Computed values

Q: What does HSE give for antimony on the tellurium site in α-germanium(II) telluride in No. 160?
A: The transition level above valence band (0/-1) is 0.00 eV and the transition level below conduction band (0/-1) is 0.73 eV.

Task: estimate the r²SCAN result for O_{i} diffusion in ordered zinc blende SiGe (neutral charge state) (remark: The final single points moved r2SCAN's barrier by -0.16 eV, so it depends on the k-points, or on which electronic state a run finds).
Answer: migration barrier (in all three dimensions) 2.07 eV

Task: estimate the r2SCAN with HSE06 band edges result for dysprosium on the lead site in lead fluoride sulfate in No. 15 (remark: 4f levels left out).
Answer: transition level above valence band (+1/-1) 4.04 eV and transition level below conduction band (+1/-1) 1.02 eV

Q: What does r2SCAN with HSE06 band edges give for lanthanum on the strontium site in SrMg3TiN4 in No. 88 (remark: further charges may be stable)?
A: The unpaired electrons (charge +1) is 0.00 and the unpaired electrons (charge 0) is 1.

Q: What does r2SCAN with HSE06 band edges give for magnesium on the aluminum site in mullite-type Bi2Al4O9 (site 4e at 0 0 0.26) (remark: further charges may be stable)?
A: The zero phonon line (electron capture at charge 0) is 2.94 eV, the relaxation energy (electron capture at charge 0) is 1.13 eV, the mean phonon energy (electron capture at charge 0) is 67 meV, the lower bound on the Huang Rhys factor (electron capture at charge 0) is 16.7, the classical barrier to nonradiative capture (electron capture at charge 0) is 0.73 eV and the emission peak if radiative (electron capture at charge 0) is 1.81 eV.

Task: estimate the HSE result for the (10-11) face of Ba3O2S in No. 164 (top layer half a layer of S, then Ba, from the bulk band edges).
Answer: ionization energy 4.74 eV

Q: What does r2SCAN with HSE06 band edges give for fluorine on the oxygen site in CaAg2O4 in No. 88 (in equilibrium with the phases into which the crystal would decompose) (remark: further charges may be stable)?
A: The formation energy with Fermi level in mid gap is 0.81 eV.

Task: estimate the HSE result for WP4O13 in No. 2.
Answer: calculated layer band gap 3.50 eV

Q: What does r²SCAN give for the (111) face of full-Heusler Co2HfGa (top layer half a layer of Hf, then Co)?
A: The tensile surface stress averaged over directions is 2.9 N/m.

Q: What does r2SCAN+rVV10 give for the (101) face of CuCd2GaSe4 in No. 121 (top layer half a layer of Cu, then Se)?
A: The tensile surface stress averaged over directions is 0.0 N/m.

Q: What does HSE give for the (110) face of Cu2In2Se3S in No. 5 (top layer Se, then In, from the bulk band edges)?
A: The electron affinity is 4.77 eV.

Q: What does r2SCAN+rVV10 give for the (010) face of HgGeSe in No. 31 (top layer Hg, then Hg, from the bulk band edges)?
A: The electron affinity is 4.43 eV.

Q: What does DD-RSH-CAM give for interstitial zirconium in Ba2Zr7O16 in No. 148 (remark: further charges may be stable)?
A: The transition level above valence band (+4/+3) is 4.50 eV, the transition level below conduction band (+4/+3) is 2.00 eV, the transition level above valence band (+3/+2) is 5.17 eV, the transition level below conduction band (+3/+2) is 1.32 eV, the transition level above valence band (+2/+1) is 5.20 eV and the transition level below conduction band (+2/+1) is 1.29 eV.

Task: estimate the r²SCAN result for dilute hafnium on the iron site in CuAl2-type iron hemiboride.
Answer: heat of solution at saturation 2.74 eV, change of volume 9.0 Å³ per solute atom and solute moment -0.2 μB

Task: estimate the HSE result for chromium on the magnesium site in MgZn3O4 in No. 31 (remark: further charges may be stable).
Answer: transition level above valence band (+2/+1) 1.63 eV and transition level below conduction band (+2/+1) 1.57 eV

Q: What does r2SCAN+rVV10 with HSE06 band edges give for zirconium on the indium site in indium monoantimonide (in the growth that favours it most) (remark: further charges may be stable)?
A: The formation energy with Fermi level at valence band top (charge +1) is 1.57 eV and the formation energy with Fermi level at valence band top (charge 0) is 1.93 eV.